Simulation summary

We ran PBE on a neutral selenium vacancy (site 1 of 3) in Cu2SSe (No. 156) (36-atom supercell) and found that its mean outward NN displacement Δr around the defect is 0.108 angstrom and its largest displacement magnitude among host-lattice atoms is 0.193 angstrom.
We ran PBE on a neutral gallium vacancy (site 3 of 5) in In3Ga5Sb8 (No. 6) (32-atom supercell) and found that its mean outward NN displacement Δr around the defect is -0.270 angstrom and its largest displacement magnitude among host-lattice atoms is 0.466 angstrom.
When a neutral Ba vacancy in Ba2NaAgCu2O4 (P-1) (30-atom cell) is calculated with PBE, the mean outward NN displacement Δr around the defect is 0.298 angstrom and the largest displacement magnitude among host-lattice atoms is 1.202 angstrom.
When a neutral oxygen vacancy (site 1 of 2) in GaAl3O6 (No. 146) (40-atom supercell) is calculated with LDA, the mean outward NN displacement Δr around the defect is -0.069 angstrom and the largest displacement magnitude among host-lattice atoms is 0.500 angstrom.
We ran PBE on a neutral N vacancy (next to 1 Al) in GaAlNAs (P3m1) (36-atom cell) and found that its mean outward NN displacement Δr around the defect is -0.651 angstrom and its largest displacement magnitude among host-lattice atoms is 0.651 angstrom.
We ran PBEsol on a neutral copper vacancy in CuInSSe (No. 25) (32-atom supercell) and found that its mean outward NN displacement Δr around the defect is -0.067 angstrom and its largest displacement magnitude among host-lattice atoms is 0.147 angstrom.
When a neutral magnesium vacancy in MgAg (No. 166) (32-atom supercell) is calculated with LDA, the mean outward NN displacement Δr around the defect is -0.045 angstrom and the largest displacement magnitude among host-lattice atoms is 0.085 angstrom.
When a neutral Ta-on-Ti antisite in TiTaCo6 (P4/mmm) (32-atom cell) is calculated with LDA, the mean outward NN displacement Δr around the defect is 0.022 angstrom and the largest displacement magnitude among host-lattice atoms is 0.023 angstrom.
We ran PBE on a neutral calcium vacancy in CaBe2Ge2 (No. 129) (30-atom supercell) and found that its mean outward NN displacement Δr around the defect is -0.037 angstrom and its largest displacement magnitude among host-lattice atoms is 0.072 angstrom.
When a neutral gallium antisite on the indium site in InGaS3 (No. 161) (40-atom supercell) is calculated with r2SCAN, the mean outward NN displacement Δr around the defect is -0.104 angstrom and the largest displacement magnitude among host-lattice atoms is 0.135 angstrom.
We ran PBEsol on a neutral aluminum antisite on the phosphorus site (site 3 of 8) in InGa2AlP4 (No. 160) (48-atom supercell) and found that its mean outward NN displacement Δr around the defect is 0.071 angstrom and its largest displacement magnitude among host-lattice atoms is 0.267 angstrom.
We ran PBE on a neutral tungsten vacancy in TaW (No. 65) (32-atom supercell) and found that its mean outward NN displacement Δr around the defect is -0.057 angstrom and its largest displacement magnitude among host-lattice atoms is 0.096 angstrom.
When a neutral manganese antisite on the gallium site in MnPtGa (No. 194) (36-atom supercell) is calculated with PBEsol, the mean outward NN displacement Δr around the defect is 0.008 angstrom and the largest displacement magnitude among host-lattice atoms is 0.015 angstrom.
When a neutral germanium antisite on the tin site in GeSnO4 (No. 65) (24-atom supercell) is calculated with r2SCAN, the mean outward NN displacement Δr around the defect is -0.103 angstrom and the largest displacement magnitude among host-lattice atoms is 0.133 angstrom.
We ran PBE on a neutral vanadium antisite on the antimony site in SbVC2 (No. 160) (28-atom supercell) and found that its mean outward NN displacement Δr around the defect is 0.022 angstrom and its largest displacement magnitude among host-lattice atoms is 0.239 angstrom.
When a neutral aluminum vacancy (site 5 of 5) in Al5PAs4 (No. 160) (30-atom supercell) is calculated with PBE, the mean outward NN displacement Δr around the defect is -0.144 angstrom and the largest displacement magnitude among host-lattice atoms is 0.203 angstrom.
We ran PBE on a neutral As vacancy in GaAs (I-4m2) (under +1% of biaxial strain in the (001) plane, 32-atom cell) and found that its mean outward NN displacement Δr around the defect is -0.071 angstrom and its largest displacement magnitude among host-lattice atoms is 0.519 angstrom.
We ran PBEsol on a neutral indium antisite on the gallium site in InGaS2 (No. 31) (32-atom supercell) and found that its mean outward NN displacement Δr around the defect is 0.139 angstrom and its largest displacement magnitude among host-lattice atoms is 0.189 angstrom.
We ran PBE on a neutral Si-on-Ge antisite in GeSi3O8 (Cmmm) (48-atom cell) and found that its mean outward NN displacement Δr around the defect is -0.074 angstrom and its largest displacement magnitude among host-lattice atoms is 0.081 angstrom.
We ran PBE on a neutral zirconium vacancy (4-fold site) in HfZr2TiO8 (No. 82) (24-atom supercell) and found that its mean outward NN displacement Δr around the defect is 0.549 angstrom and its largest displacement magnitude among host-lattice atoms is 1.278 angstrom.
We ran PBE+D3(BJ) on a neutral Sb vacancy (site 1 of 2) in InSbSeTe2 (Cm) (30-atom cell) and found that its mean outward NN displacement Δr around the defect is -0.042 angstrom and its largest displacement magnitude among host-lattice atoms is 0.409 angstrom.
When a neutral phosphorus antisite on the gallium site in InGaPAs (No. 24) (32-atom supercell) is calculated with PBE, the mean outward NN displacement Δr around the defect is -0.019 angstrom and the largest displacement magnitude among host-lattice atoms is 0.070 angstrom.
When a neutral O vacancy (4-fold site) in In2Ge2O7 (Fd-3m) (44-atom cell) is calculated with LDA, the mean outward NN displacement Δr around the defect is -0.078 angstrom and the largest displacement magnitude among host-lattice atoms is 0.079 angstrom.
When a neutral Al vacancy (site 3 of 3) in InAl3O6 (R3) (40-atom cell) is calculated with PBEsol, the mean outward NN displacement Δr around the defect is 0.175 angstrom and the largest displacement magnitude among host-lattice atoms is 0.200 angstrom.
We ran r2SCAN+D3(BJ) on a neutral hafnium vacancy in HfNbS4 (No. 164) (24-atom supercell) and found that its mean outward NN displacement Δr around the defect is 0.028 angstrom and its largest displacement magnitude among host-lattice atoms is 0.037 angstrom.
We ran PBE on a neutral copper vacancy (site 3 of 4) in InCu7O4 (No. 12) (24-atom supercell) and found that its mean outward NN displacement Δr around the defect is 0.140 angstrom and its largest displacement magnitude among host-lattice atoms is 0.176 angstrom.
When a neutral N vacancy (site 8 of 8) in GeSi5N8 (Pm) (28-atom cell) is calculated with PBE, the mean outward NN displacement Δr around the defect is -0.087 angstrom and the largest displacement magnitude among host-lattice atoms is 0.260 angstrom.
When a neutral Zn-on-Hf antisite in C15 HfZn2 (Fd-3m) (24-atom cell) is calculated with PBE, the mean outward NN displacement Δr around the defect is 0.004 angstrom and the largest displacement magnitude among host-lattice atoms is 0.122 angstrom.
We ran PBEsol on a neutral nickel vacancy (site 2 of 2) in CoNi3Si8 (No. 47) (24-atom supercell) and found that its mean outward NN displacement Δr around the defect is -0.122 angstrom and its largest displacement magnitude among host-lattice atoms is 0.144 angstrom.
When a neutral gallium vacancy in In3GaSe4 (No. 156) (32-atom supercell) is calculated with PBE+D3(BJ), the mean outward NN displacement Δr around the defect is -0.530 angstrom and the largest displacement magnitude among host-lattice atoms is 1.173 angstrom.
We ran PBEsol on a neutral silicon antisite on the titanium site (site 3 of 3) in NbTi3Si3Ge (No. 6) (32-atom supercell) and found that its mean outward NN displacement Δr around the defect is 0.013 angstrom and its largest displacement magnitude among host-lattice atoms is 0.259 angstrom.
We ran PBEsol on a neutral W vacancy (next to 10 Si) in W2GeSi3 (Cmmm) (24-atom cell) and found that its mean outward NN displacement Δr around the defect is -0.060 angstrom and its largest displacement magnitude among host-lattice atoms is 0.071 angstrom.